Bi2Sb4SeTe8 (space group Cm, monoclinic) by evGW0@r2SCAN => computed minimum direct band gap 0.528 eV